Computed values

1. P for Si in plane 1 (site 3, with 6 Ti and 2 Si as neighbours) at a contact of amorphous Ti0.50Si0.50 on Si, sample 11: r2SCAN volume increase due to the dopant 0.338 Å3, energy change remaining after removal of the dopant 0.00031 eV, unrecovered volume change after removing the dopant (magnitude) 0.10 Å3
2. Σ13(320) GB in Cu: r2SCAN (our DFT code, on a learned potential's structure, mesh ang: 32) GB energy 0.83 J/m2
3. Co Σ11(113) grain boundary with Si substituted at the tight site: r2SCAN (our DFT code, mesh ang: 32) E_seg per defect 0.17 eV, GB energy 0.84 J/m2
4. Si hopping along Si⁴⁺-S(for O)-Si⁴⁺ in amorphous SiO2, model A (across 9: Si-O-Si 128°) at -3.9% strain with charge +1: HSE06 hop reaction energy (EFS − EIS) 0.380 eV
5. oxygen on a monolayer of Ru on Os on Ru(0001) at -2.5% strain: RPA (GPAW, free layers: 2, k points: 12, layers: 4, spin orbit: False) oxygen adsorption energy for the coverage step from 1/2 to 1 ML -1.30 eV
6. Ge jump along O-C-O, with C replacing Si⁴⁺, at a +4.0%-strained Si(110)/SiO₂ interface (model C, around site 12, ∠Si-O-Si = 136° and 130°): HSE06 (remark: the structure didn't stay intact) migration barrier height ΔEm 2.82 eV
7. amorphous SiO₂ model A with Rb migrating along NH-Si(IV)-O around site 116 (NH substituted for one O, Si-O-Si angles 154° and 141°): HSE06 hop reaction energy (EFS − EIS) 0.790 eV
8. carbon diffusing through the Si⁰-Si³⁺-O linkage in model H of the SiO₂/Si(110) interface (entry 38, with Si-Si distance 2.33 Å and Si-O-Si bond angle 137°): PET-MAD (a learned potential) hop reaction energy (EFS − EIS) 4.46 eV